{"formula": "ZnSiBi2", "sg": "I-42d", "xc": "PBEsol", "V/N [Å^3/atom]": 30}
{"formula": "ordered Al0.25Ga0.75Sb0.75P0.25", "sg": "R3m", "xc": "PET-OMat-S (machine-learned potential)", "ΔEf [eV atom⁻¹]": -0.2}